Formula & Symmetry & Case & Method & Remark & Result \\
\hline
free-standing (010)-oriented film of polar orthorhombic HfO2 (Pmn21, 8 cation layers thick) & - & bare slab, Miller indices for a 3.4 × 5.1 × 3.8 Å cell & HSE06 on r2SCAN+rVV10 geometries & not checked against measurements & E(parent bulk) − E(monoclinic P21/c bulk) 135.6 meV per cation \\
gas-phase reaction GaH3(py) → GaH3 + pyridine & - & py: pyridine & a collision-limit estimate on CCSD(T)//PBE0-D3(BJ) & not checked against measurements & log10 of the upper limit to the high-pressure-limit rate constant (s⁻¹) at 200 °C 6.1; log10 of the upper limit to the high-pressure-limit rate constant (s⁻¹) at 300 °C 7.9; log10 of the upper limit to the high-pressure-limit rate constant (s⁻¹) at 400 °C 9.2 \\
Al & Fm-3m & Al-site Cu impurity at the 60° dislocation (b = 1/2⟨110⟩), slip vector 1/2⟨110⟩ on (111), line sense along ⟨110⟩, one defect per 8.5 Å of dislocation length & RPBE on PBEsol geometries & the same calculation in r2SCAN missed its lab check & dislocation binding energy Eb (Eb > 0 means attraction) 0.17 eV \\
the reaction NH3* + I* → NH2* + HI* on Ir(111) & - & - & harmonic transition-state theory on optB88-vdW//rev-vdW-DF2 & the same calculation in rev-vdW-DF2 missed its lab check on barriers; no saddle, and the path may rise further & 200 °C forward rate constant per site at unit coverages, log10(k/s⁻¹) -12.4; 300 °C forward rate constant per site at unit coverages, log10(k/s⁻¹) -7.7; 400 °C forward rate constant per site at unit coverages, log10(k/s⁻¹) -4.5; log10 of the site-normalized backward rate constant in s⁻¹ at unit coverages, 300 °C 9.0 \\
amorphous InGaZnO4 & - & O atom (bonded to 3 In; 2.85 Å from the defect) at an O vacancy holding two H (charge 0; as two H on metals; the missing O was bonded to 1 In, 1 Ga and 1 Zn; nearest metals Ga at 1.9 Å, Zn at 2.3 Å, In at 2.5 Å, Ga at 2.8 Å and Ga at 3.1 Å) & r²SCAN & not checked against measurements; a learned potential made the glass; includes a lasting rearrangement of the glass; with the core hole its sign may differ & O 1s binding energy shift in the initial-state approximation, relative to the O mean in the pristine film -0.47 eV; initial-state chemical shift of the O 1s XPS binding energy from the same atom's defect-free value 0.06 eV \\
bare (0001) face of ruthenium & - & reaction HfCl4 → HfCl3* + Cl* at a full inhibitor layer of butylphosphonic acid (bound by BuPO3H2 → PC4H10O3* + ½ H2; 5.7 per nm²), less one molecule per cell,, at a gas pressure of 10 Pa, in a 1.57 nm² simulation cell & transition-state theory on optB88-vdW//r2SCAN+rVV10 & not checked against measurements; from a constrained structure, not a true saddle; the inhibitors move aside, over an unknown barrier; the reference layer relaxed to a lower form; the top may be a constrained point on the way into the layer; with estimated vibrations & log10 of the site-normalized net reaction rate in s⁻¹ at 150 °C, with competing channels neglected -18.1; log10 of the site-normalized net reaction rate in s⁻¹ at 250 °C, with competing channels neglected -14.6; log10 of the site-normalized net reaction rate in s⁻¹ at 350 °C, with competing channels neglected -12.1 \\
Ge(100)-(2×1):H,OH (one of each per dimer, OH at the same end of every dimer in a row) & - & band of the Hf-Cl stretch of Cl bonded to Hf (the higher in wavenumber of 2 such; one mode per cell) at the reacting site after the step O-H* + HfCl4 → O-HfCl3* + HCl, cell area 1.3 nm² & rev-vdW-DF2 & not checked against measurements; the product may have lower forms & IIR per cell (E ⊥ surface) 31 km/mol \\
CF2 adsorbed on AlN(0001), with NH2 on three in four of the top Al atoms and NH3 on the rest & - & coverage 1.00 per nm², reacted: CHF2 (with H from the surface, on N) & ωB97M-V//r2SCAN+rVV10 & not checked against measurements; the slab has an unscreened polarization field; other products may be lower & reactive adsorption energy relative to the gas-phase molecule (negative = exothermic) -2.66 eV \\
the reaction SiHI* → SiH* + I* on Mo(321) & - & - & optB88-vdW//rev-vdW-DF2 & the same calculation in rev-vdW-DF2 missed its lab check; the saddle is mainly another motion than the bond's breaking & intrinsic activation energy of the surface step, from the adsorbed reactant 0.11 eV \\
Mn-doped polar orthorhombic HfO2 (Pca2₁) with Mn on 9.38% of cation sites and charge-compensating vacancies on 4.69% of O sites & - & relaxed lattice parameters and positions (zero stress), one Hf29Mn3O61 SQS, no configurational averaging & r2SCAN+rVV10 & the polar phase is strongly distorted & average effective coordination number of Mn 5.7; mean Mn bond length 2.179 angstrom; average effective coordination number of Hf 6.5; mean Hf bond length 2.123 angstrom; average effective coordination number of O 3.4; mean O bond length 2.128 angstrom \\
amorphous SiO2 presenting 1.4 free OH per nm² & - & ligand transfer O* + SOCl2 → O-SOCl* + Cl*, which hands Cl to a top Si atom (originally bonded to 4 O), 1.45 nm² surface cell & r2SCAN+rVV10 & one patch of a glass that a learned potential made; the site is in a strained three-membered ring; the surface is metastable, as it has a lower form & Cl-Si separation at the saddle point (bond formed in the reaction) 2.27 angstrom; S-O separation at the saddle point (bond formed in the reaction) 2.19 angstrom; sulfur-chlorine distance in the transition-state geometry, for the bond that breaks 2.32 angstrom; ν_imag of the transition state (lower bound) 170 cm⁻¹ \\
Si(100)(2×1) with two Cl atoms per dimer (one on each Si) & - & etch step (*O)2(*SiCl)SiCl + HCl(g) → (*O)(*SiCl)SiCl2 + *OH (HCl breaking the Si-O back bond; O inserted in two of its back bonds), 1.18 nm² surface cell & RPBE//r2SCAN+rVV10 & not checked against measurements & E_ads = E(surface + reactant) − E(surface) − E(reactant) 0.06 eV; E(product) − E(separated reactants) 0.97 eV \\
amorphous In-Ga-Zn oxide (In:Ga:Zn = 5:1:3) & - & O atom (neighbours Zn at 1.95 Å (which has 4 O), In at 2.14 Å (6 O), In at 2.17 Å (5 O), In at 2.19 Å (6 O); 2.89 Å from the defect) at an O vacancy holding two H (charge 0; as two H on metals; the missing O was bonded to 2 In and 1 Zn; nearest metals In at 2.1 Å, In at 2.1 Å, Zn at 2.2 Å, In at 3.2 Å and Zn at 3.2 Å) & LAK ΔSCF on r2SCAN geometries & not checked against measurements; a learned potential made the glass & O 1s binding energy relative to the average for oxygen in the defect-free film -0.12 eV \\
a-Si3N4 with 4.3 NH2/nm² and 4.3 NH/nm² & - & reaction [C8H17O3P]H* + MoCl5 → [C8H17O3P]MoCl4* + HCl at a full inhibitor layer of octylphosphonic acid (bound by OctPO3H2 + NH2* → PC8H18O3* + NH3; 4.3 per nm²), less one molecule per cell,, 1.16 nm² supercell & r2SCAN+rVV10 & an unconfirmed saddle; one patch of a glass that a learned potential made; the reference layer relaxed to a lower form; the slab has a lower form & length of the reacting H–Cl bond in the transition-state structure 1.41 angstrom; length of the reacting Mo–O bond in the transition-state structure 2.11 angstrom; length of the reacting O–H bond in the transition-state structure 1.49 angstrom; length of the reacting Mo–Cl bond in the transition-state structure 2.55 angstrom \\
monoclinic ZrO2 & - & Cr on the Zr site & HSE06 & less sure for a partly filled d or f shell; the host's gap may be too narrow; this method missed its lab check & charge-state transition level (+1/+2) referenced to the VBM 0.50 eV; charge-state transition level (+1/+2) under the CBM 4.77 eV; charge-state transition level (0/+1) referenced to the VBM 0.95 eV; donor ionization energy (0/+1) 4.32 eV; acceptor ionization energy (−1/0) 1.53 eV; charge-state transition level (−1/0) under the CBM 3.73 eV \\
Si0.5Ge0.5(100)-(2×1) with one F per dimer atom & - & etch step (*Ge)2(*SiF)GeF + HF(g) → (*Ge)2GeF2 + *SiHF (HF breaking the Ge-Si dimer bond), 1.22 nm² surface cell & HSE06-D3(BJ)//r2SCAN+rVV10 & not checked against measurements; one random arrangement of the alloy & E_ads of the reactant prior to reaction (more negative = stronger binding) -0.33 eV; E(product) − E(separated reactants) -0.64 eV \\